Simulation summary

At the PBEsol+DMFT level, Zr4CrN5 in R-3m, No. 166 shows a maximum dynamically screened moment of a d shell in the paramagnetic state of 2.024 Bohr magnetons and a max. d-shell μ_inst of 2.510 Bohr magnetons.
At the PBEsol+DMFT level, Cd2LaRh in Cmcm shows a maximum dynamically screened moment of a d shell in the paramagnetic state of 0.022 Bohr magnetons, a max. d-shell μ_inst of 1.087 Bohr magnetons and a m*/m_band of 1.034.
At the PBEsol+DMFT level, Fe5Co2Pd in I-4m2, No. 119 ((001) plane strained biaxially by +1.5%, remaining dimensions unchanged) shows a maximum dynamically screened moment of a d shell in the paramagnetic state of 2.389 Bohr magnetons and a max. d-shell μ_inst of 2.675 Bohr magnetons.
According to PBEsol+DMFT, Ba2MnP2O8 in C2/m, No. 12 (biaxially strained by -0.8% in the (001) plane) has a maximum dynamically screened moment of a d shell in the paramagnetic state of 4.848 Bohr magnetons and a max. d-shell μ_inst of 4.863 Bohr magnetons.
According to PBEsol+DMFT, PdGa2F5 in P4/mmm, No. 123 has a maximum dynamically screened moment of a d shell in the paramagnetic state of 0.808 Bohr magnetons and a max. d-shell μ_inst of 1.165 Bohr magnetons.
According to PBEsol+DMFT, Mn3Co5Pd2 in P3m1 has a maximum dynamically screened moment of a d shell in the paramagnetic state of 2.128 Bohr magnetons, a max. d-shell μ_inst of 2.832 Bohr magnetons and a m*/m_band of 2.685.
According to PBEsol+DMFT, Mn2FeAl2B2 in Cmmm, No. 65 has a maximum dynamically screened moment of a d shell in the paramagnetic state of 0.361 Bohr magnetons, a max. d-shell μ_inst of 1.886 Bohr magnetons and a m*/m_band of 1.510.
According to PBEsol+DMFT, ZrNi2Zn3 in P6/mmm has a maximum dynamically screened moment of a d shell in the paramagnetic state of 0.067 Bohr magnetons, a max. d-shell μ_inst of 0.966 Bohr magnetons and a m*/m_band of 1.149.